Simulation summary

r²SCAN predicts that SnPbZrNbO6 [Imm2] (uniaxial strain ε = +3% along [100]) has a distance from Sn to its farthest first-shell neighbor of 2.383 Å and a mean transverse strain ε_trans of -1.180 %. r²SCAN predicts that Ag10Cu2Sn3Sb [Pm] (uniaxial strain ε = -0.8% along [010]) has a distance from Sn to its farthest first-shell neighbor of 3.101 Å and a mean transverse strain ε_trans of 0.336 %. GGA-PBEsol predicts that CuInSn2O6 [Pmm2] (uniaxial strain ε = +1.2% along [001]) has a distance from Sn to its farthest first-shell neighbor of 2.104 Å and a mean transverse strain ε_trans of -0.184 %. GGA-PBEsol gives Hf2SnGeO8 [Cmmm] (+1% biaxial strain in the (001) plane) a distance from Sn to its farthest first-shell neighbor of 2.098 Å and a strain along the (001) plane normal of -0.609 %. DFT-LDA gives Ge9Sn2Si [Cm] (uniaxial strain ε = -0.75% along [001]) a distance from Sn to its farthest first-shell neighbor of 2.588 Å and a mean transverse strain ε_trans of 0.181 %. GGA-PBE predicts that BaPbSn2O6 [Pmm2] has a distance from Sn to its farthest first-shell neighbor of 2.121 Å. GGA-PBE predicts that InGaSnO5 [P2/m] (-3% biaxial strain in the (001) plane) has a distance from Sn to its farthest first-shell neighbor of 2.169 Å and a strain along the (001) plane normal of 3.082 %. GGA-PBEsol predicts that Sn2Ge3Se2Te3 [Cm] ((001)-plane biaxial strain: -1.5%) has a distance from Sn to its farthest first-shell neighbor of 3.189 Å and a strain along the (001) plane normal of 0.853 %. GGA-PBEsol gives Sn4S5Se3 [Cm] ((001)-plane biaxial strain: -2%) a distance from Sn to its farthest first-shell neighbor of 2.694 Å and a strain along the (001) plane normal of 0.878 %. GGA-PBEsol gives PtSn3P2 [P1] ((001)-plane biaxial strain: -0.8%) a distance from Sn to its farthest first-shell neighbor of 2.818 Å and a strain along the (001) plane normal of 0.806 %. GGA-PBE predicts that SiSn [Pmma] ((001)-plane biaxial strain: +0.75%) has a distance from Sn to its farthest first-shell neighbor of 2.801 Å and a strain along the (001) plane normal of -0.630 %. r²SCAN predicts that Sn4SiGe5 [Imm2] ((001)-plane biaxial strain: +1.5%) has a distance from Sn to its farthest first-shell neighbor of 2.786 Å and a strain along the (001) plane normal of -1.235 %. r²SCAN predicts that SnPb2SiGe4 [Amm2] (+1.5% biaxial strain in the (010) plane) has a distance from Sn to its farthest first-shell neighbor of 2.671 Å and a strain along the (010) plane normal of -0.780 %. DFT-LDA predicts that Sn5GeSi4 [Imm2] has a distance from Sn to its farthest first-shell neighbor of 2.783 Å. GGA-PBEsol predicts that Cs6ZnSnS6 [Cm] (+2.4% biaxial strain in the (100) plane) has a distance from Sn to its farthest first-shell neighbor of 2.422 Å and a strain along the (100) plane normal of -1.937 %. rev-vdW-DF2 gives PbSn3O4 [Cm] (under an applied pressure of 1 GPa) a distance from Sn to its farthest first-shell neighbor of 2.469 Å and a (V − V_0)/V_0 of -3.336 %. GGA-PBEsol gives Li2Ba2Cd3Sn3 [Cm] ((100)-plane biaxial strain: -1.5%) (remark: doubtful: the k-mesh, or the interpolation on it, may be too coarse) a distance from Sn to its farthest first-shell neighbor of 3.031 Å and a strain along the (100) plane normal of 1.856 %. GGA-PBE gives SnGeSiN4 [Pm] (+1.5% biaxial strain in the (100) plane) a distance from Sn to its farthest first-shell neighbor of 2.116 Å and a strain along the (100) plane normal of -1.353 %. GGA-PBEsol gives SnGe6Si [Cm] ((001)-plane biaxial strain: +1.5%) a distance from Sn to its farthest first-shell neighbor of 2.629 Å and a strain along the (001) plane normal of -1.031 %. GGA-PBE gives SnSi4C5 [Imm2] (-4.5% biaxial strain in the (001) plane) a distance from Sn to its farthest first-shell neighbor of 2.125 Å and a strain along the (001) plane normal of 3.062 %. GGA-PBEsol predicts that Au3PdCu4Sn4 [Amm2] (uniaxial strain ε = -0.75% along [100]) has a distance from Sn to its farthest first-shell neighbor of 2.903 Å and a mean transverse strain ε_trans of 0.214 %. rev-vdW-DF2 gives WSnSe4 [Pmn2_1] (under an applied pressure of 2 GPa) a distance from Sn to its farthest first-shell neighbor of 2.853 Å and a (V − V_0)/V_0 of -5.107 %. GGA-PBE predicts that SnGe2Si3N8 [Pm] (uniaxial strain ε = +2% along [010]) has a distance from Sn to its farthest first-shell neighbor of 2.026 Å and a mean transverse strain ε_trans of -0.339 %. DFT-LDA gives Ag5NiSn2 [Pmm2] (under an applied pressure of 6 GPa) a distance from Sn to its farthest first-shell neighbor of 2.954 Å and a (V − V_0)/V_0 of -4.196 %.